Simulation summary

An Y-for-Hf substitution next to a Sn-for-Hf substitution in monoclinic hafnium oxide (charge +1, spin 1, about C1 symmetry, nucleus: O with 3 Hf at 2.03 to 2.16 Å, 2.76 Å from the atom with the most spin) was studied in DD-PBE0 on HSE06 geometries, where its isotropic part of the ¹⁷O hyperfine tensor equals -4.15 MHz, its anisotropic ¹⁷O hyperfine coupling constant b (A∥ = a + 2b) equals -5.20 MHz, its ¹⁷O quadrupolar coupling constant C_Q equals -1.30 MHz and its spin-up minus spin-down electron count in the atom's Voronoi cell equals 0.059 electrons.

A Ta-for-Al substitution in corundum (alumina) (charge -1, spin 3/2, about C3 symmetry, nucleus: O with 3 Al at 1.81 to 1.99 Å and 1 Ta at 2.16 Å, 2.16 Å from the atom with the most spin, mean of 3 alike) was studied in HSE06 hybrid DFT, where its isotropic part of the ¹⁷O hyperfine tensor equals -1.54 MHz, its anisotropic ¹⁷O hyperfine coupling constant b (A∥ = a + 2b) equals 1.51 MHz, its ¹⁷O quadrupolar coupling constant C_Q equals 2.46 MHz, its asymmetry parameter of the electric-field-gradient (EFG) tensor equals 0.64, its spin-up minus spin-down electron count in the atom's Voronoi cell equals 0.092 electrons and its integrated p spin density inside the atomic PAW sphere equals 0.016 electrons.

Within r²SCAN on HSE06 geometries, a Ti-for-Zr substitution next to a N-for-O substitution in m-zirconia (charge +2, spin 1/2, on the O site with 3 Zr at a mean 2.09 Å, about C1 symmetry, nucleus: O with 1 Ti at 1.94 Å and 2 Zr at 2.14 to 2.23 Å, 2.47 Å from the atom with the most spin) (remark: in a test radical the isotropic part was over 25% off the all-electron value) is found to have an isotropic part of the ¹⁷O hyperfine tensor of -15.2 MHz and an anisotropic ¹⁷O hyperfine coupling constant b (A∥ = a + 2b) of -9.59 MHz.

C on O's site next to Cl on O's site in beta-Ga2O3 (C2/m) (charge 0, spin 1/2, on the O site with 3 Ga at a mean 1.91 Å and the O site with 4 Ga at a mean 2.01 Å, about Cs symmetry, nucleus: O with 3 Ga at 1.83 to 1.96 Å, 2.85 Å from the atom with the most spin, mean of 2 alike) was studied in PBEsol on HSE06 geometries (remark: this charge is never the stable one), where its isotropic part of the ¹⁷O hyperfine tensor equals -15.5 MHz, its anisotropic ¹⁷O hyperfine coupling constant b (A∥ = a + 2b) equals -4.88 MHz, its ¹⁷O quadrupolar coupling constant C_Q equals 6.41 MHz and its spin-up minus spin-down electron count in the atom's Voronoi cell equals 0.031 electrons.

A Na-for-Mg substitution next to a N-for-O substitution in MgO (magnesium oxide) (Fm-3m, cubic) (charge 0, spin 1, about C2v symmetry, nucleus: O with 6 Mg at 2.09 to 2.13 Å, 2.92 Å from the atom with the most spin, mean of 4 alike) was studied in PBEsol on HSE06 geometries, where its isotropic part of the ¹⁷O hyperfine tensor equals -1.67 MHz, its anisotropic ¹⁷O hyperfine coupling constant b (A∥ = a + 2b) equals -4.09 MHz, its ¹⁷O quadrupolar coupling constant C_Q equals 0.57 MHz and its spin-up minus spin-down electron count in the atom's Voronoi cell equals 0.048 electrons.

Within r²SCAN on HSE06 geometries, a Ti-for-Hf substitution next to a Mg-for-Hf substitution in ordered Hf0.5Zr0.5O2 (Pc, monoclinic) (polar orthorhombic phase, Hf and Zr in alternate (001) planes, charge -1, spin 1/2, about C1 symmetry, nucleus: O with 2 Zr at 2.04 to 2.15 Å and 1 Hf at 2.15 Å, 2.81 Å from the atom with the most spin) (remark: this charge is never the stable one; in a test radical the isotropic part was over 25% off the all-electron value) is found to have an isotropic part of the ¹⁷O hyperfine tensor of -5.94 MHz and an anisotropic ¹⁷O hyperfine coupling constant b (A∥ = a + 2b) of -4.79 MHz.